aqueous cleavage of the Sn-O bond of Sn(OH)3-OGa(OH)2(H2O) (a cluster model of an oxide of In, Ga, Zn or Sn, such as IGZO or ITO) by HCl, 1 M preassembled etchant plus 3 more explicit water molecules, initial binding of the incoming ligand at the metal, not the lowest channel identified by ωB97M-V/C-PCM//B3LYP-D4 (remark: this method missed its lab check; the metal has fewer neighbors than in many solids, so may react far more easily than its film; the metal may hold too few waters; ωB97M-V's barriers on metals are below measured ones; forms with a further bridge, which can be much lower, were left out) -> Gibbs free energy barrier at 25 °C (largest rise from the reactants or any preceding minimum) 58.9 kJ/mol